Simulation summary

Formula & System & Theory & Remark & Result \\
\hline
NiCl2* on Si-precovered Ni-terminated δ-Ni2Si(100) (cell axes ordered b < a < c, 13.4 Si per nm²) & A = 1.05 nm² & rev-vdW-DF2 & the surface itself rearranges; it may split as it lands & shortest Ni-Si distance (adsorbate Ni, surface Si) 2.18 angstrom; shortest Cl-Si distance (adsorbate Cl, surface Si) 2.15 angstrom; maximum Ni-Cl bond length within the adsorbate 2.64 angstrom \\
Ni(Me-amd) adsorbed on Si-terminated NiSi2(111) precovered with 5.2 CH3 per nm² & 1.15 nm² cell, Me-amd: N,N'-dimethylacetamidinate & rev-vdW-DF2 & - & shortest Ni-Si distance (adsorbate Ni, surface Si) 2.23 angstrom; shortest bond from adsorbate Ni to surface Ni 2.59 angstrom; shortest N-Si distance (adsorbate N, surface Si) 1.85 angstrom; maximum C-N bond length within the adsorbate 1.46 angstrom; r(C–C) within the adsorbate 1.51 angstrom; Ni–N bond length in the adsorbate 1.92 angstrom \\